Simulation summary

When a sheet of GeAsSe (Pnna) (3 layers) is calculated with HSE06, the calculated band gap is 2.3 eV.

We ran GGA-PBEsol on a Bi_{Si} center in manganese cobalt aluminum silicide (MnCoAlSi) (F-43m) (1 out of 8) and found that its lattice constant a is 5.666 Å, its mean distance from the doped site to its 8 nearest neighbours is 2.536 Å and its change in volume per atom is 3.619 %.

When In6Te4SeS (Cm) is calculated with SevenNet-l3i5+D3(BJ) (machine-learned potential), the volume is 29 Å³/atom.

When CsRbCd8As6 (P2/m) is calculated with GGA-PBEsol, the density of states within about 0.4 eV of the Fermi level is 0.084 states/eV per atom and the energy of mixing from RbCd4As3 and CsCd4As3 in the R-3m structure is 1.423 meV/atom.

When a P_{C} center (next to 1 Si and 3 Ta) in TaSiC2 (P3m1) (1 out of 16) is calculated with GGA-PBEsol, the density of states within about 0.4 eV of the Fermi level is 0.272 states/eV per atom.

We ran GGA-PBEsol on tantalum niobium carbide (TaNb2C3) (P-3m1) (remark: without LO-TO splitting) and found that its top optical phonon is 666 cm-1.

We ran GGA-PBE on a neutral P vacancy in Al4As2PSb (Pm) (32-atom cell, from the pure elements) and found that its defect formation energy is 4.0 eV.

We ran PET-OMat-S (machine-learned potential) on the (11-20) CoPdO2 delafossite surface (7.0 Å thick film) and found that its surface energy is 1.2 J/m2.